Nb3S3Se2Te, 2D form
functional: PBE
remark: doubtful: it includes the strain energy of another functional's geometry
alloy formation energy referenced to the corresponding NbSSe and NbSTe sheets: -2.113 meV atom⁻¹